Simulation summary

AM05 run on Zr4Ti4Ag3Hg (space group No. 107) finished: electronic DOS in a window of about ±0.4 eV centered on the Fermi energy = 0.922 states/eV per atom
rVV10 run on FeCo3Ni3 (space group No. 176), -2.4% isotropic strain within the (0001) plane finished: electronic DOS in a window of about ±0.4 eV centered on the Fermi energy = 0.823 states/eV per atom, spin polarization near the Fermi level = -39.44 %, maximum site-projected spin moment = 2.558 μB